Computed values

DFT-PBEsol gives tetragonal Ga2AlAs3 (space group I-4m2) a lattice constant a of 4.028 Å, a lattice constant c of 17.02 Å, a density of 4.705 g/cm³, a mean distance to the nearest neighbour of 2.461 Å, a shortest distance from Al to its first shell of neighbours of 2.459 Å and a longest distance from Al to its first shell of neighbours of 2.459 Å.
DFT-PBEsol predicts that rhombohedral Cu3AgO2 (space group R-3m) has a density of 6.643 g/cm³, a mean distance to the nearest neighbour of 1.887 Å, a mean distance from Cu to its 2 nearest neighbours of 1.826 Å and a mean distance from Ag to its 2 nearest neighbours of 2.192 Å.